[PBEsol] rhombohedral In2PSb (space group R3m), on the lattice of In2AsSb: calculated E_gap = 0.00 eV
[r2SCAN] L12 TiIr3 (space group Pm-3m), +2% biaxial strain in the (111) plane, other dimensions held (remark: without LO-TO splitting): ω_max(Γ) = 196 cm-1
[r2SCAN] monoclinic Ta2WO8 (space group Cm), +0.75% biaxial strain in the (001) plane (remark: without LO-TO splitting): ω_max(Γ) = 970 cm-1
[PET-MAD-S 1.6+D3(BJ) (machine-learned potential)] trigonal In2Al2AsSb3 (space group P3m1) (remark: without LO-TO splitting): ω_max(Γ) = 355 cm-1
[r2SCAN] tetragonal RbKO (space group P42/mmc): cell length a = 4.646 Å, c-axis lattice parameter = 6.599 Å, volumetric mass density = 3.278 g/cc, average nearest-neighbour interatomic distance = 2.849 Å
[WC] cubic Li3Tl (space group Fm-3m), -0.5% biaxial strain in the (111) plane: DOS within ~0.2 eV of EF = 0.388 states/eV per atom, average Fermi velocity = 8.515 10⁵ m/s
[vdW-DF-cx] trigonal MgGeSe2 (space group P-3m1): lowest zone-centre optic mode frequency (negative when imaginary) = 87.54 cm-1
[HSE06] tetragonal MgPtIn (space group I4mm): calculated E_gap = 0.00 eV
[BEEF-vdW] Zr2SnPtSe8 (space group P3m1): calculated minimum direct band gap = 1.018 eV
[HSE06] tetragonal ZnAl2Se4 (zinc aluminum selenide) (space group I-42m), +2% biaxial strain in the (110) plane, other dimensions held: calculated minimum direct band gap = 2.813 eV, elastic strain energy = 6.327 meV per atom, avg. in-plane stress (+ = tension) = 2.005 GPa; vs experiment: unstrained ZnAl2Se4 (I-4): band gap = 3.5 eV (single crystal, 298 K)
[DD-RSH-CAM] tetragonal Na2TlSbSe4 (space group I-42m): calculated E_gap = 2.98 eV
[PBEsol] orthorhombic TiRhPtAu (space group Pmmm) (remark: without LO-TO splitting): ω_max(Γ) = 212 cm-1
[PBEsol+U] cubic BaMoO3: DOS within ~0.2 eV of EF = 0.364 states/eV per atom
[WC] monoclinic Sr3VO4 (space group P2/c) (remark: doubtful: the result may owe much to the strain of another method's geometry): calculated minimum direct band gap = 1.208 eV
[rVV10] MoWTe4 (space group P-6m2), 1 + 1 superlattice: electron effective mass = 0.51 m_e
[mTASK] TeP2O6F2 (space group P-3): directional harmonic mean hole mass ⟨1/mh*⟩⁻¹ = 2.808 m_e